First-principles data

As measured, bulk MgCl2 (R-3m) has a band gap of 9.2 eV. When a sheet of beta-MgCl2 (space group P-3m1) (1 layer) is calculated with PBE+D3(BJ), the theoretical min. direct gap is 6.083 eV.
When a (100)-oriented surface of Cs$_2$FI (space group P4/mbm) (8.7-Å-thick slab) is calculated with vdW-DF-C09 (remark: doubtful), the theoretical min. direct gap is 3.503 eV.